First-principles data

crystal & symmetry & case & functional & remark & result \\
\hline
SiMe4 adsorbed on bare NiAl(110) & - & coverage 1.08 per nm², intact & rev-vdW-DF2 & the same calculation in r2SCAN+rVV10 missed its lab check & adsorption energy, negative when adsorption is favourable -0.34 eV \\
Cl-terminated (-111) surface of monoclinic HfO2 with 9.2 Cl atoms per nm² & - & top Hf atom (originally bonded to 4 O and 3 Cl) carrying 2 I (the surface has 2 Cl fewer), 1.31 nm² cell & r²SCAN+rVV10 & includes the strain of a crowded layer & Bader charge of the Hf atom 2.32 e; Q_Bader(ligands, total) -0.96 e; displacement of the Hf atom away from the surface 2.64 Å; shortest surface bond of the Hf atom 2.07 Å; no. of Hf-surface bonds left 4 \\
amorphous phase of In-Ga-Zn-O with 2:2:1 cation stoichiometry & - & O atom (bonded to 1 In, 2 Ga and 1 Zn; to 1 In, 1 Ga and 1 Zn without the defect; 2.62 Å from the defect) at interstitial H (charge -1; as a hydroxyl; nearest metals Ga at 2.4 Å, Zn at 2.4 Å, Ga at 2.6 Å, In at 2.8 Å and Zn at 2.9 Å) & r2SCAN meta-GGA & such values missed their lab check; a learned potential made the glass; it may ionize in a larger cell; metals trap two of the electrons, and in HSE06 such forms are almost never as stable as charge +1 & ¹⁷O quadrupolar coupling constant C_Q -3.09 MHz; asymmetry η_Q of the quadrupole coupling tensor 0.34 \\
Cl-covered Si(001)-2×1 & - & reaction GeH4(g) + Cl* → GeH3* + HCl(g) (exchange with a surface group; the two bonds swap partners) at a surface Ge atom next to Ge, 2.36 nm² cell & r²SCAN+rVV10 & not checked against measurements; includes a rearrangement after desorption & ΔE‡_overall, largest rise from any state to a subsequent one, desorption step included 1.50 eV \\
a-Ga-Zn-O (cation ratio Ga:Zn = 1:1) & - & Ga atom (bonded to 4 O; 2.12 Å from the defect) at an O vacancy holding two H (charge +2; as one H on metal and a hydroxyl; the missing O was bonded to 2 Ga and 1 Zn; nearest metals Ga at 1.7 Å, Ga at 2.1 Å, Zn at 2.2 Å, Zn at 3.3 Å and Zn at 3.5 Å) & r2SCAN meta-GGA & not checked against measurements; a learned potential made the glass; without the cell's charged background, about 0.2 eV higher per unit of positive charge; with the core hole its sign may differ & Ga 1s binding energy shift in the initial-state approximation, relative to the Ga mean in the pristine film -0.38 eV; initial-state contribution to the Ga 1s binding energy shift, referenced to the same atom with no defect present -0.17 eV \\
the aqueous cleavage of the Si-N bond of Si(OH)3-NHSiH3 (a cluster model of silicon nitride) by OH⁻ with N(CH3)4⁺ & - & 3 further explicit waters, etchant at 1 mol/L, its parts already together, associative path & LC-ωPBE-D3(BJ)/SMD//B3LYP-D4 & this method missed its lab check; ωB97M-V's Si-N barriers are far below those from measured etch rates & maximum Gibbs energy rise from the reactants or any minimum to a later transition state at 25 °C 58.3 kJ mol⁻¹; decadic logarithm of the Eyring–Polanyi rate per bond in s⁻¹ at 25 °C with the pre-formed etchant complex at 1 mol dm⁻³ 2.6 \\
the aqueous cleavage of the Sn-O bond of Sn(OH)3-OSn(OH)3 (a cluster model of SnO2) by HCl & - & 3 further explicit waters, etchant at 1 mol/L, its parts already together, a path on which the metal first binds the new group & LC-ωPBE-D3(BJ)/SMD//B3LYP-D4 & this method missed its lab check; includes the metal's uptake of water; the metal may hold too few waters; forms with a further bridge, which can be much lower, were left out & Gibbs free energy of the reactant complex relative to the separated reactants at 25 °C -92.5 kJ mol⁻¹; relative Gibbs energy of TS1 (Sn-Cl bond forming and H transfer, 25 °C, separated reactants taken as zero) -67.1 kJ mol⁻¹; Gibbs energy with respect to the infinitely separated reactants of the intermediate with the bond intact and a new group other than water coordinated to the metal at 25 °C -130.4 kJ mol⁻¹; relative free energy of TS2 at 25 °C (Sn-O cleavage, separated reactants taken as zero) -82.1 kJ mol⁻¹; G_rel of the product complex (25 °C, reference: infinitely separated reactants) -100.0 kJ mol⁻¹ \\
rutile TiO2 with 1 Pb for Ti and 1 O vacancy in 16 formula units & - & lowest arrangement found, stress-free, space group Cm & HSE06 on r²SCAN+rVV10 geometries & not checked against measurements; the rutile cell is partly reconstructed; the rutile cell can't hold a distortion that may lower it & calculated energy gap 3.4 eV \\
reaction Al(Me-amd)(CH3)2* → Al(Me-amd)(CH3)* + CH3* on Rh(111) & - & Me-amd: N,N'-dimethylacetamidinate & harmonic transition-state theory on RPBE//rev-vdW-DF2 & - & base-10 logarithm of the forward reaction rate constant in s⁻¹ at 200 °C 8.6; base-10 logarithm of the forward reaction rate constant in s⁻¹ at 300 °C 9.3; base-10 logarithm of the forward reaction rate constant in s⁻¹ at 400 °C 9.8; log₁₀(k_−1/s⁻¹), reverse step, per site with θ = 1 for each reacting adsorbate, T = 300 °C 7.1; log10 of the reaction probability per gas-surface collision at 300 °C -11.5 \\
β-phase Si3N4 (0001) surface with areal densities of 6.0 NH2/nm² and 6.0 NH/nm² & - & band of the N-H stretch of weakly hydrogen-bonded NH bonded to two Si (one mode per cell) at the reacting site after the step N-MoF5* + NH3 → N-MoF4(NH2)* + HF (earlier: MoF6 binds at N-H and loses F as HF; one surface proton had also moved), 1.5 nm² cell & r²SCAN+rVV10 & such values missed their lab check in r2SCAN+rVV10; the product may have lower forms; rough for a hydrogen-bonded group & anharmonic frequency (Morse estimate) 3289 cm-1 \\
BaZrO3 crystallized in a perovskite lattice & - & (001) film at +1% biaxial strain, space group Fmmm, pseudocubic axes a ≤ b, single domain at 0 K and fixed strain & DFT-LDA & not checked against measurements; its symmetry isn't settled & Tr(ε_static)/3 56.0; static dielectric constant perpendicular to the film 46.0; ε_a(0) 53.7; ε_b(0) 68.4; static k value in the c direction 46.0 \\
4H-carborundum & P6_3mc & point defect Ti_i, 4H polytype, charge +2, spin 1, about C3v symmetry & DD-PBE0 on HSE06 geometries & - & total net spin on carbon atoms 0.55 electrons; total net spin on silicon atoms 0.36 electrons; total net spin on titanium atoms 1.10 electrons \\